DFT results

DD-r²SCANH run on C18H14N2S4 (P2_1/c, #14) finished: calculated energy band gap = 3.88 eV
PBEsol+SOC run on Ruddlesden-Popper Ba2ZrO4 (I4/mmm) finished: calculated minimum direct energy gap = 3.160 eV
DFT-HSE06 run on InBr2I (P63/mmc) finished: formation enthalpy = -0.46 eV atom⁻¹
mBEEF run on VPt2S6 (R-3, #148), antiferromagnetic order between adjacent (10-11) planes (remark: doubtful: it includes the strain energy of another functional's geometry) finished: ΔE with respect to the FM-initialized state = -132.6 meV per V atom
HSE06+D3(BJ) run on urea phase IV (CH4N2O) finished: calculated minimum direct energy gap = 6.948 eV, harmonic average of the effective mass of holes over crystal directions = 2.836 m₀
HSEsol run on anti-CdCl2-type Y2C finished: density of states N(E) averaged over approximately EF ± 0.2 eV = 0.497 states/eV per atom, Fermi velocity averaged over the Fermi surface = 3.905 10⁵ m/s
DFT-HSE06 run on Ti6CuTeSe (P-6) finished: density of states N(E) averaged over approximately EF ± 0.2 eV = 0.378 states/eV per atom
DFT (LDA) run on KMn2H7 (Cmmm, #65) finished: density of states N(E) averaged over approximately EF ± 0.2 eV = 0.359 states/eV per atom, spin polarisation of the electronic states near the Fermi level = -55.81 %, highest spin magnetic moment among all atomic sites = 2.822 Bohr magnetons
rMS-RPBEl run on Au3InSbBi (P2_1/m, #11) finished: density of states N(E) averaged over approximately EF ± 0.4 eV = 0.382 states/eV per atom
BLYP run on VFe (Imma) finished: density of states N(E) averaged over approximately EF ± 0.2 eV = 1.044 states/eV per atom, Fermi velocity averaged over the Fermi surface = 2.790 10⁵ m/s, spin polarisation of the electronic states near the Fermi level = 33.07 %, highest spin magnetic moment among all atomic sites = 1.654 Bohr magnetons; vs experimental value: VFe (CsCl type, ordered, Pm-3m): ordered moment = 1.14 μB (for Fe, approximate, derived from sublattice moments of 80% ordered sample)
DFT-r2SCAN run on CaMgCu2As2 (P-3m1) finished: optical transition energy (median) = 2.995 eV
DFT-r2SCAN run on SrZnBiF (P4/nmm, #129), (001) biaxial strain, ε∥ = +1.5%, ε⊥ = 0 finished: energy relative to the unstrained structure = 3.739 meV atom⁻¹, mean in-plane stress (negative in compression) = 1.635 GPa